| formula | symmetry | case | method | result |
|---|---|---|---|---|
| C40 chromium disilicide | - | Fe replacing Si (Fe_Si), on 1 of 18 sublattice sites | r2SCAN | net spin moment of the cell 6 μB; largest spin moment on one atom 2.799 μB |
| SnGe3Se4S4 | #1 | - | TM | mean electron effective mass 0.65 m_e |
| NbCo3Al2 | P4/mmm | Ga substituting for Al, 1 in 8 | HSE12s | density of states within about 0.4 eV of the Fermi level 0.354 states/eV per atom |
| Cd2Si2PAs3 | #5 | Au replacing Cd (Au_Cd), on 1 of 8 sublattice sites | HSE06 | computed widest gap near the Fermi level 1.380 eV; computed gap between filled and empty levels 0.000 eV |